Simulation summary

ZnInGaO4 in R3m, Sb on Ga's site, ordered model, charge +2, no free-carrier scattering, 1e20 defects/cm³ by r²SCAN + T-matrix and Boltzmann transport (remark: this method missed its lab check on dopants that give free carriers; the defect's scattering is probably a little low; the real, disordered material conducts heat much less well) -> ⟨τph-def⁻¹⟩ at 0.5 THz 0.012 ns⁻¹, ⟨τph-def⁻¹⟩ at 1 THz 0.20 ns⁻¹, ⟨τph-def⁻¹⟩ at 1.5 THz 1.1 ns⁻¹, ⟨τph-def⁻¹⟩ at 2 THz 4.0 ns⁻¹, ⟨τph-def⁻¹⟩ at 3 THz 39 ns⁻¹, ⟨τph-def⁻¹⟩ at 4 THz 53 ns⁻¹
4H-silicon carbide, Au substituting for C, 4H polytype, C(h) site, q = +3, no phonon-carrier scattering, defect concentration 1×10²⁰ cm⁻³ by HSE06 (partly with r²SCAN force constants) + T-matrix and Boltzmann transport (remark: the same calculation in r2SCAN missed its lab check on dopants that give free carriers; the defect's scattering is probably a little low; from a small supercell, whose images affect the defect strongly) -> ⟨τph-def⁻¹⟩ at 2 THz 510 ns⁻¹, ⟨τph-def⁻¹⟩ at 3 THz 31 ns⁻¹, ⟨τph-def⁻¹⟩ at 4 THz 20 ns⁻¹, ⟨τph-def⁻¹⟩ at 6 THz 37 ns⁻¹, ⟨τph-def⁻¹⟩ at 8 THz 120 ns⁻¹, ⟨τph-def⁻¹⟩ at 12 THz 140 ns⁻¹
monoclinic gallia, O vacancy, fourfold-coordinated O site, +2 charge state, free-carrier scattering neglected, defect concentration 1×10²⁰ cm⁻³ by HSE06 (partly with r²SCAN force constants) + T-matrix and Boltzmann transport (remark: the same calculation in r2SCAN missed its lab check on dopants that give free carriers; the defect's scattering is probably a little low; a lower structure may have been missed; this charge state may not be the stable one) -> ⟨τph-def⁻¹⟩ at 1.5 THz 3.8 ns⁻¹, ⟨τph-def⁻¹⟩ at 2 THz 15 ns⁻¹, ⟨τph-def⁻¹⟩ at 3 THz 72 ns⁻¹, ⟨τph-def⁻¹⟩ at 4 THz 90 ns⁻¹, ⟨τph-def⁻¹⟩ at 6 THz 95 ns⁻¹
zinc-blende aluminium phosphide, As substituting for P, neutral defects at 1e20 cm⁻³ by PBEsol (partly with r²SCAN force constants) + T-matrix and Boltzmann transport (remark: the same calculation in r2SCAN missed its lab check) -> ⟨τph-def⁻¹⟩ at 1 THz 0.13 ns⁻¹, ⟨τph-def⁻¹⟩ at 1.5 THz 0.92 ns⁻¹, ⟨τph-def⁻¹⟩ at 2 THz 5.1 ns⁻¹, ⟨τph-def⁻¹⟩ at 3 THz 96 ns⁻¹, ⟨τph-def⁻¹⟩ at 4 THz 46 ns⁻¹, ⟨τph-def⁻¹⟩ at 6 THz 32 ns⁻¹
cubic gallium(III) arsenide, Sr substituting for Ga, 1×10²⁰ cm⁻³ defects in the -1 charge state, Sr displaced from the lattice site on relaxation, without phonon–carrier scattering by PBEsol (partly with r²SCAN force constants) + T-matrix and Boltzmann transport (remark: the same calculation in r2SCAN missed its lab check on dopants that give free carriers; the defect's scattering is probably a little low; from a small supercell, whose images affect the defect strongly; rough, as an atom is too loosely held to be harmonic) -> ⟨τph-def⁻¹⟩ at 0.5 THz 0.72 ns⁻¹, ⟨τph-def⁻¹⟩ at 1 THz 150 ns⁻¹, ⟨τph-def⁻¹⟩ at 1.5 THz 100 ns⁻¹, ⟨τph-def⁻¹⟩ at 2 THz 85 ns⁻¹, ⟨τph-def⁻¹⟩ at 3 THz 58 ns⁻¹, ⟨τph-def⁻¹⟩ at 4 THz 56 ns⁻¹
zinc-blende InP in F-43m, Bi on In's site, neutral, 1e20 defects/cm³ by r²SCAN + T-matrix and Boltzmann transport (remark: this method missed its lab check) -> ⟨τph-def⁻¹⟩ at 0.5 THz 0.32 ns⁻¹, ⟨τph-def⁻¹⟩ at 1 THz 11 ns⁻¹, ⟨τph-def⁻¹⟩ at 1.5 THz 160 ns⁻¹, ⟨τph-def⁻¹⟩ at 2 THz 55 ns⁻¹, ⟨τph-def⁻¹⟩ at 3 THz 28 ns⁻¹
cubic boron phosphide, Ta substituting for B, 1×10²⁰ cm⁻³ defects in the +2 charge state, Ta displaced from the lattice site on relaxation, without phonon–carrier scattering by HSE06 (partly with r²SCAN force constants) + T-matrix and Boltzmann transport (remark: the same calculation in r2SCAN missed its lab check on dopants that give free carriers; from a small supercell, whose images affect the defect strongly) -> ⟨τph-def⁻¹⟩ at 1.5 THz 1.6 ns⁻¹, ⟨τph-def⁻¹⟩ at 2 THz 8.0 ns⁻¹, ⟨τph-def⁻¹⟩ at 3 THz 460 ns⁻¹, ⟨τph-def⁻¹⟩ at 4 THz 370 ns⁻¹, ⟨τph-def⁻¹⟩ at 6 THz 110 ns⁻¹, ⟨τph-def⁻¹⟩ at 8 THz 170 ns⁻¹
bixbyite In2O3 in Ia-3, Ag on In's site, C2-symmetric In site, neutral, 1e20 defects/cm³ by r²SCAN + T-matrix and Boltzmann transport (remark: this method missed its lab check; the change in the bonds probably reaches beyond the atoms calculated) -> ⟨τph-def⁻¹⟩ at 0.5 THz 0.015 ns⁻¹, ⟨τph-def⁻¹⟩ at 1 THz 0.21 ns⁻¹, ⟨τph-def⁻¹⟩ at 1.5 THz 1.1 ns⁻¹, ⟨τph-def⁻¹⟩ at 2 THz 3.8 ns⁻¹, ⟨τph-def⁻¹⟩ at 3 THz 18 ns⁻¹, ⟨τph-def⁻¹⟩ at 4 THz 30 ns⁻¹
3C-gallium(III) phosphide, N substituting for P, neutral defects at 1e20 cm⁻³ by PBEsol (partly with r²SCAN force constants) + T-matrix and Boltzmann transport (remark: the same calculation in r2SCAN missed its lab check) -> ⟨τph-def⁻¹⟩ at 0.5 THz 0.0021 ns⁻¹, ⟨τph-def⁻¹⟩ at 1 THz 0.046 ns⁻¹, ⟨τph-def⁻¹⟩ at 1.5 THz 0.41 ns⁻¹, ⟨τph-def⁻¹⟩ at 2 THz 2.7 ns⁻¹, ⟨τph-def⁻¹⟩ at 3 THz 49 ns⁻¹
diamond cubic Si in Fd-3m, interstitial Pt, neutral, 1e20 defects/cm³ by r²SCAN + T-matrix and Boltzmann transport (remark: this method missed its lab check; rough, as an atom is too loosely held to be harmonic) -> ⟨τph-def⁻¹⟩ at 1 THz 1.5 ns⁻¹, ⟨τph-def⁻¹⟩ at 1.5 THz 22 ns⁻¹, ⟨τph-def⁻¹⟩ at 2 THz 600 ns⁻¹, ⟨τph-def⁻¹⟩ at 3 THz 47 ns⁻¹, ⟨τph-def⁻¹⟩ at 4 THz 100 ns⁻¹, ⟨τph-def⁻¹⟩ at 6 THz 130 ns⁻¹
cubic diamond (carbon), substitutional O atom, q = +1, S = 1/2, n_def = 1 × 10²⁰ cm⁻³, no scattering by free electrons or holes by PBEsol (partly with r²SCAN force constants) + T-matrix and Boltzmann transport (remark: the same calculation in r2SCAN missed its lab check on dopants that give free carriers; leaves out scattering by the defect's spin or reorientation; from a small supercell, whose images affect the defect strongly) -> ⟨τph-def⁻¹⟩ at 4 THz 0.23 ns⁻¹, ⟨τph-def⁻¹⟩ at 6 THz 1.3 ns⁻¹, ⟨τph-def⁻¹⟩ at 8 THz 5.3 ns⁻¹, ⟨τph-def⁻¹⟩ at 12 THz 62 ns⁻¹, ⟨τph-def⁻¹⟩ at 16 THz 150 ns⁻¹, ⟨τph-def⁻¹⟩ at 24 THz 92 ns⁻¹
wurtzite GaN in P63mc, As on Ga's site, neutral, 1e20 defects/cm³ by r²SCAN + T-matrix and Boltzmann transport (remark: this method missed its lab check) -> ⟨τph-def⁻¹⟩ at 1 THz 0.13 ns⁻¹, ⟨τph-def⁻¹⟩ at 1.5 THz 0.82 ns⁻¹, ⟨τph-def⁻¹⟩ at 2 THz 3.7 ns⁻¹, ⟨τph-def⁻¹⟩ at 3 THz 67 ns⁻¹, ⟨τph-def⁻¹⟩ at 4 THz 69 ns⁻¹, ⟨τph-def⁻¹⟩ at 6 THz 54 ns⁻¹
BN in F-43m, P on N's site, neutral, 1e20 defects/cm³ by HSE06 (partly with r²SCAN force constants) + T-matrix and Boltzmann transport (remark: the same calculation in r2SCAN missed its lab check) -> ⟨τph-def⁻¹⟩ at 3 THz 0.058 ns⁻¹, ⟨τph-def⁻¹⟩ at 4 THz 0.19 ns⁻¹, ⟨τph-def⁻¹⟩ at 6 THz 1.2 ns⁻¹, ⟨τph-def⁻¹⟩ at 8 THz 5.2 ns⁻¹, ⟨τph-def⁻¹⟩ at 12 THz 100 ns⁻¹, ⟨τph-def⁻¹⟩ at 16 THz 120 ns⁻¹
zinc-blende GeSi in F-43m, interstitial W, ordered model, neutral, 1e20 defects/cm³ by HSE06 (partly with r²SCAN force constants) + T-matrix and Boltzmann transport (remark: the same calculation in r2SCAN missed its lab check; from a small supercell, whose images affect the defect strongly; the real, disordered material conducts heat much less well) -> ⟨τph-def⁻¹⟩ at 0.5 THz 0.071 ns⁻¹, ⟨τph-def⁻¹⟩ at 1 THz 1.3 ns⁻¹, ⟨τph-def⁻¹⟩ at 1.5 THz 9.0 ns⁻¹, ⟨τph-def⁻¹⟩ at 2 THz 45 ns⁻¹, ⟨τph-def⁻¹⟩ at 3 THz 150 ns⁻¹, ⟨τph-def⁻¹⟩ at 4 THz 140 ns⁻¹
alpha-aluminium oxide, N substituting for O, neutral charge state, 1 unpaired electron, defect concentration 1 × 10²⁰ cm⁻³ by r²SCAN + T-matrix and Boltzmann transport (remark: this method missed its lab check; leaves out scattering by the defect's spin or reorientation) -> ⟨τph-def⁻¹⟩ at 2 THz 0.034 ns⁻¹, ⟨τph-def⁻¹⟩ at 3 THz 0.20 ns⁻¹, ⟨τph-def⁻¹⟩ at 4 THz 0.74 ns⁻¹, ⟨τph-def⁻¹⟩ at 6 THz 5.9 ns⁻¹, ⟨τph-def⁻¹⟩ at 8 THz 22 ns⁻¹, ⟨τph-def⁻¹⟩ at 12 THz 46 ns⁻¹
cubic BAs in F-43m, Hf on B's site, charge +1, Hf relaxed off the site, no free-carrier scattering, 1e20 defects/cm³ by r²SCAN + T-matrix and Boltzmann transport (remark: this method missed its lab check on dopants that give free carriers) -> ⟨τph-def⁻¹⟩ at 1.5 THz 3.4 ns⁻¹, ⟨τph-def⁻¹⟩ at 2 THz 47 ns⁻¹, ⟨τph-def⁻¹⟩ at 3 THz 240 ns⁻¹, ⟨τph-def⁻¹⟩ at 4 THz 140 ns⁻¹, ⟨τph-def⁻¹⟩ at 6 THz 100 ns⁻¹, ⟨τph-def⁻¹⟩ at 8 THz 100 ns⁻¹